Crystal & Case & Method & Remark & Result \\
\hline
non-crystalline In–Ga–Zn oxide with [In]:[Ga]:[Zn] = 10:1:1 & O atom (bonded to 3 In and 1 Zn; 3.75 Å from the defect) at interstitial H (charge -1; as a hydroxyl; nearest metals In at 2.6 Å, In at 2.7 Å, In at 2.7 Å, In at 2.8 Å and In at 2.9 Å) & HSE06 on r2SCAN geometries & such values missed their lab check; a learned potential made the glass; it may ionize in a larger cell; metals trap two of the electrons, and in HSE06 such forms are almost never as stable as charge +1; the sign means little, as η is near 1 & quadrupole coupling C_Q of ¹⁷O 2.95 MHz \\
non-crystalline In–Ga–Zn oxide with [In]:[Ga]:[Zn] = 4:2:3 & O atom (bonded to 2 In and 2 Zn at 1.96 to 2.22 Å), defect-free, quenched sample 2 & LAK on r2SCAN geometries & such values missed their lab check; a learned potential made the glass & quadrupole coupling C_Q of ¹⁷O -1.34 MHz \\
amorphous phase of InGaZnO4 (270 K/ps quench) & O atom (bonded to 3 In and 1 Zn; 2.64 Å from the defect) at interstitial H (charge -1; as H on metal; nearest metals In at 1.8 Å, Zn at 2.1 Å, In at 2.8 Å, Ga at 3.1 Å and Zn at 3.3 Å) & LAK on r2SCAN geometries & such values missed their lab check; a learned potential made the glass; usually not the lowest form at this charge; includes a lasting rearrangement of the glass & quadrupole coupling C_Q of ¹⁷O -3.29 MHz \\
amorphous In-Zn-O with In:Zn = 2:1 & O atom (neighbours In at 2.13 Å (which has 5 O), In at 2.22 Å (5 O), In at 2.25 Å (5 O), In at 2.31 Å (6 O); 2.76 Å from the defect) at an O vacancy (charge +2; the missing O was bonded to 3 In; nearest metals In at 2.2 Å, In at 2.2 Å, In at 2.8 Å, In at 3.3 Å and In at 3.6 Å) & LAK on r2SCAN geometries & such values missed their lab check; a learned potential made the glass; includes a lasting rearrangement of the glass & quadrupole coupling C_Q of ¹⁷O 2.76 MHz; field-gradient asymmetry η 0.70 \\
amorphous In-Ga-O with In:Ga = 1:5 & O atom (bonded to 1 In and 3 Ga; 3.67 Å from the defect) at interstitial H (charge +1; as a hydroxyl; nearest metals Ga at 2.4 Å, Ga at 2.6 Å, In at 2.7 Å, Ga at 2.9 Å and Ga at 3.6 Å) & LAK on r2SCAN geometries & such values missed their lab check; a learned potential made the glass; the sign means little, as η is near 1 & quadrupole coupling C_Q of ¹⁷O 1.53 MHz \\
non-crystalline In–Ga–Zn oxide with [In]:[Ga]:[Zn] = 3:1:2 & O atom (bonded to 3 Ga; 2.94 Å from the defect) at an O vacancy holding one H (charge +1; as H on metal; the missing O was bonded to 2 In and 1 Ga; nearest metals Ga at 1.8 Å, In at 2.2 Å, In at 2.4 Å, Ga at 3.4 Å and Zn at 3.5 Å) & r²SCAN & such values missed their lab check; a learned potential made the glass & quadrupole coupling C_Q of ¹⁷O 6.14 MHz; field-gradient asymmetry η 0.33 \\
non-crystalline In–Ga–Zn oxide with [In]:[Ga]:[Zn] = 5:1:6 & O atom (bonded to 2 In and 1 Zn; to 2 In, 1 Ga and 1 Zn without the defect; 1.78 Å from the defect) at an O vacancy (charge +2; the missing O was bonded to 2 In and 2 Zn; nearest metals Zn at 1.9 Å, In at 2.2 Å, In at 2.3 Å, Zn at 2.6 Å and Ga at 3.2 Å) & HSE06 on r2SCAN geometries & such values missed their lab check; a learned potential made the glass & quadrupole coupling C_Q of ¹⁷O 5.33 MHz \\
am-Ga2O3 & O atom (bonded to 3 Ga; 2.77 Å from the defect) (the lower in coupling of 2 such) at an O vacancy holding one H (charge +1; as H on metal; the missing O was bonded to 4 Ga; nearest metals Ga at 1.8 Å, Ga at 2.1 Å, Ga at 2.2 Å, Ga at 2.3 Å and Ga at 3.4 Å) & LAK on r2SCAN geometries & such values missed their lab check; a learned potential made the glass; the sign means little, as η is near 1 & quadrupole coupling C_Q of ¹⁷O -4.02 MHz \\
non-crystalline In–Ga–Zn oxide with [In]:[Ga]:[Zn] = 5:1:3 & O atom (bonded to 3 In and 1 Zn at 2.08 to 2.15 Å), defect-free, quenched sample 4 & LAK on r2SCAN geometries & such values missed their lab check; a learned potential made the glass & quadrupole coupling C_Q of ¹⁷O 1.54 MHz \\
amorphous In-Ga-Zn oxide (In:Ga:Zn = 3:1:1) & O atom (bonded to 2 In, 1 Ga and 1 Zn; 4.00 Å from the defect) at interstitial H (charge +1; as a hydroxyl; nearest metals In at 2.5 Å, Zn at 2.6 Å, In at 2.8 Å, In at 2.8 Å and Zn at 2.8 Å) & r²SCAN & such values missed their lab check; a learned potential made the glass; includes a lasting rearrangement of the glass & quadrupole coupling C_Q of ¹⁷O 2.37 MHz; field-gradient asymmetry η 0.49 \\
am-In2O3 & O atom (bonded to 3 In at 2.02 to 2.42 Å), defect-free, quenched sample 2 & LAK on r2SCAN geometries & such values missed their lab check; a learned potential made the glass & quadrupole coupling C_Q of ¹⁷O 4.50 MHz \\
amorphous Ga-Zn oxide (Ga:Zn = 5:1) & O atom (bonded to 3 Ga; 3.38 Å from the defect) at an O vacancy holding one H (charge -1; as H on metal; the missing O was bonded to 3 Ga; nearest metals Ga at 1.6 Å, Ga at 1.8 Å, Ga at 2.1 Å, Ga at 3.4 Å and Ga at 3.4 Å) & HSE06 on r2SCAN geometries & such values missed their lab check; a learned potential made the glass; metals trap two of the electrons, and in HSE06 such forms are almost never as stable as charge +1 & quadrupole coupling C_Q of ¹⁷O 5.96 MHz \\
non-crystalline In–Ga–Zn oxide with [In]:[Ga]:[Zn] = 2:1:2 & O atom (bonded to 1 In and 3 Zn; 3.71 Å from the defect) at an O vacancy (charge 0; the missing O was bonded to 2 In and 2 Zn; nearest metals In at 2.0 Å, In at 2.2 Å, Zn at 2.6 Å, Zn at 3.1 Å and In at 3.7 Å) & LAK on r2SCAN geometries & such values missed their lab check; a learned potential made the glass; it may ionize in a larger cell & quadrupole coupling C_Q of ¹⁷O 2.11 MHz \\
non-crystalline In–Ga–Zn oxide with [In]:[Ga]:[Zn] = 1:1:2 & O atom (bonded to 1 In, 1 Ga and 2 Zn; to 1 In and 3 Zn without the defect; 3.96 Å from the defect) at an O vacancy (charge +2; the missing O was bonded to 2 Ga and 1 Zn; nearest metals Ga at 1.7 Å, Zn at 1.9 Å, Ga at 1.9 Å, Zn at 3.3 Å and In at 3.3 Å) & HSE06 on r2SCAN geometries & such values missed their lab check; a learned potential made the glass; the structure isn't a minimum in HSE06; includes a lasting rearrangement of the glass & quadrupole coupling C_Q of ¹⁷O 1.91 MHz \\
amorphous In-Zn oxide (In:Zn = 1:1) & O atom (bonded to 1 In and 3 Zn; 3.22 Å from the defect) at an O vacancy holding two H (charge +2; as one H on metal and a hydroxyl; the missing O was bonded to 4 In; nearest metals In at 1.9 Å, In at 2.2 Å, In at 2.3 Å, In at 2.3 Å and Zn at 3.5 Å) & LAK on r2SCAN geometries & such values missed their lab check; a learned potential made the glass & quadrupole coupling C_Q of ¹⁷O 2.04 MHz \\
amorphous In-Ga oxide (In:Ga = 1:2) & O atom (bonded to 3 Ga; 2.22 Å from the defect) at an O vacancy (charge +2; the missing O was bonded to 4 Ga; nearest metals Ga at 2.1 Å, Ga at 2.1 Å, Ga at 2.1 Å, Ga at 2.2 Å and Ga at 3.3 Å) & HSE06 on r2SCAN geometries & such values missed their lab check; a learned potential made the glass & quadrupole coupling C_Q of ¹⁷O 5.78 MHz \\